DD-r2SCANH with spin-orbit coupling run on Na₁₅Mg₄Al₇Sn₄O₃₀ (space group C2) finished: excess of the least direct gap over the band gap by DD-r2SCANH = 0.11 eV